{"compound": "Pt₅Cu₆", "space_group": "#1", "method": "r2SCAN meta-GGA", "electrons per atom (filled shells, Pt 5d)": 9.1, "band centre from the Fermi level (filled shells, Pt 5d) [eV]": -3.22, "electrons per atom (filled shells, Cu 3d)": 9.7, "band centre from the Fermi level (filled shells, Cu 3d) [eV]": -2.47}